Simulation summary

1. PdCo<sub>7</sub>Si<sub>2</sub>Ge<sub>2</sub> in Pm, #6, B<sub>i</sub><sup>×</sup>, 24-atom supercell: r²SCAN+rVV10 electronic DOS in a window of about ±0.4 eV centered on the Fermi energy 0.521 states/eV per atom, spin polarization ratio near the Fermi energy -26.05 %, total magnetic moment per cell 9.216 Bohr magnetons, largest atomic spin magnetic moment 1.163 Bohr magnetons
2. Cd<sub>2</sub>Pt<sub>2</sub>SiGe in Pmc2<sub>1</sub>, #26: LDA (VWN) electronic DOS in a window of about ±0.4 eV centered on the Fermi energy 0.335 states/eV per atom